DFT results

tetragonal Y₂MgPt₄Ge₃ (P-4m2)
functional: r²SCAN
heat of formation: -0.97 eV per atom

tetragonal Co₄Rh (I4/m)
functional: r²SCAN
heat of formation: -0.02 eV per atom

monoclinic PdAg₄Sn (C2/m)
functional: r²SCAN
heat of formation: -0.07 eV per atom

Hf4FeRh3 (P4/mmm)
functional: r²SCAN
heat of formation: -0.72 eV per atom

tetragonal AgBi₂O₄ (P4/ncc)
functional: r²SCAN
heat of formation: -0.95 eV per atom

rhombohedral Sc₂SbTe (R-3m)
functional: r2SCAN+rVV10
heat of formation: -1.25 eV per atom

rhombohedral CoPt₂Sn₄ (R-3m)
functional: r²SCAN
heat of formation: -0.32 eV per atom

tetragonal AgCu₂SnSe₄ (I-42m)
functional: r²SCAN
heat of formation: -0.30 eV per atom

hexagonal V₂IrC (P6₃/mmc)
functional: r²SCAN
heat of formation: -0.62 eV per atom

tetragonal LaMnFeSi₂ (I-4m2)
functional: r²SCAN
heat of formation: -0.55 eV per atom

HfTiZn (P4/nmm)
functional: r²SCAN
heat of formation: -0.18 eV per atom

tetragonal CsCeNb₂O₇ (P4/mmm)
functional: r2SCAN+U
heat of formation: -3.18 eV per atom